Calculated properties

r²SCAN gives AgCa6Pt5 [Cmmm] a colour CIELAB (L*) of 86, a colour CIELAB (a*) of 1, a colour CIELAB (b*) of 10 and a colour CIELAB (C*) of 10.